Simulation summary

[HSE06] ordered Hf0.75Ti0.25O2 in Immm, orthorhombic: calculated band-gap energy = 4.3 eV